## Y2Sc4InN7 (I4mm), +0.75% shear strain between [100] and [001]
GGA-PBEsol results
average nearest-neighbor distance ⟨dNN⟩: 2.220 Å
distance from scandium to the closest atom in its first coordination shell: 2.138 Å
longest Sc bond length in the first coordination shell: 2.447 Å

## WMoSe4, isolated sheet
GGA-PBE results
average nearest-neighbor distance ⟨dNN⟩: 2.544 Å
thickness t measured between outermost atomic centres: 3.348 Å
unit-cell parameter a: 3.322 Å
lattice parameter b: 5.755 Å
average Se-site bond length (3 nearest neighbors): 2.546 Å

## MnCo3 (Pm-3m), on the lattice of IrCo3
GGA-PBE results
average nearest-neighbor distance ⟨dNN⟩: 2.564 Å
average Mn-site bond length (12 nearest neighbors): 2.564 Å

## GaB5P3As3 (P3m1), +1.5% uniaxial strain along [0001], other dimensions held
GGA-PBEsol results
average nearest-neighbor distance ⟨dNN⟩: 2.050 Å
distance from gallium to the closest atom in its first coordination shell: 2.318 Å
longest Ga bond length in the first coordination shell: 2.446 Å

## MgZrO3 (P4mm)
LDA results
remark: doubtful
average nearest-neighbor distance ⟨dNN⟩: 2.004 Å
unit-cell parameter a: 3.923 Å
average Zr-site bond length (5 nearest neighbors): 2.019 Å

## Ga2Al4AsPSb4 (P3m1), -2.4% biaxial strain in the (0001) plane, other dimensions held
GGA-PBE results
average nearest-neighbor distance ⟨dNN⟩: 2.524 Å
distance from arsenic to the closest atom in its first coordination shell: 2.472 Å
longest As bond length in the first coordination shell: 2.513 Å

## L12 Pd3Fe (Pm-3m), +2.4% biaxial strain in the (001) plane, other dimensions held
GGA-PBEsol results
average nearest-neighbor distance ⟨dNN⟩: 2.738 Å
distance from palladium to the closest atom in its first coordination shell: 2.738 Å
longest Pd bond length in the first coordination shell: 2.770 Å

## K2NiF4-type Sr2SnO4 (I4/mmm), +2% biaxial strain in the (100) plane, other dimensions held
GGA-PBEsol results
average nearest-neighbor distance ⟨dNN⟩: 2.169 Å
distance from tin to the closest atom in its first coordination shell: 2.027 Å
longest Sn bond length in the first coordination shell: 2.081 Å